DFT results

Task: estimate the r2SCAN meta-GGA result for TiNbC2 in R-3m.
Answer: density of states within about 0.2 eV of the Fermi level 0.299 states/eV per atom and mean Fermi velocity 6.558 10⁵ m/s

Task: estimate the r2SCAN meta-GGA result for a tetragonal ZrCuSiP(100) slab in P4/nmm (slab thickness = 3.6 Å).
Answer: density of states within about 0.2 eV of the Fermi level 0.352 states/eV per atom

Task: estimate the vdW-DF-C09 result for an orthorhombic CoCuAl<sub>2</sub>(010) slab in Pmc2<sub>1</sub> (slab thickness = 10.2 Å).
Answer: density of states within about 0.2 eV of the Fermi level 0.590 states/eV per atom

Task: estimate the DFT (PBE) result for orthorhombic TaTiRu<sub>2</sub> in Pmma.
Answer: density of states within about 0.2 eV of the Fermi level 0.663 states/eV per atom